First-principles data

Compound	Case	Functional	Remark	Result
thermal ALD of Mo on Mo(110) from MoO2Br2, then (CH3)2NNH2	doses: 10 Pa for 2 s then 100 Pa for 10 s, with 5 s purges	a mean-field microkinetic model on optB88-vdW//rev-vdW-DF2 (worse than guessing on published processes)	this model missed its lab check; saturation is unsure, as dense layers rebuild the surface; no growth of Mo, with solid MoO2 favoured; that may be false, as this functional puts deposition too far uphill	net growth per cycle (GPC) of Mo at 300 °C 0.00 atoms/nm²; net growth per cycle (GPC) of Mo at 400 °C 0.00 atoms/nm²
thermal ALD, film: Mo3Si, starting surface: Mo3Si(110), Si-terminated, pulse sequence: MoO2Br2, SiH3N(CH3)2	doses: 10 Pa for 2 s then 100 Pa for 10 s, with 5 s purges	a mean-field microkinetic model on r2SCAN+rVV10//rev-vdW-DF2 (worse than guessing on published processes)	this model missed its lab check; some by-products' volatility is assumed; saturation is unsure, as dense layers rebuild the surface; no growth of Mo3Si, with solid SiO2 favoured; that may be false, as this functional puts deposition too far uphill; not yet steady	net growth per cycle (GPC) of Mo at 100 °C 0.00 atoms/nm²; net growth per cycle (GPC) of Si at 100 °C 0.0092 atoms/nm²
MoSi2 film grown by thermal ALD from sequential MoF5 and Si3H8 exposures, in that order, on Si-terminated tetragonal-phase MoSi2(112)	doses: 10 Pa for 2 s then 100 Pa for 10 s, with 5 s purges	a mean-field microkinetic model on RPBE//rev-vdW-DF2 (worse than guessing on published processes)	this model missed its lab check; growth from the precursor alone may be false; saturation is unsure, as dense layers rebuild the surface; etching; that may be false, as this functional puts deposition too far uphill	net growth per cycle (GPC) of Mo at 400 °C -0.31 atoms/nm²; net growth per cycle (GPC) of Si at 400 °C -0.63 atoms/nm²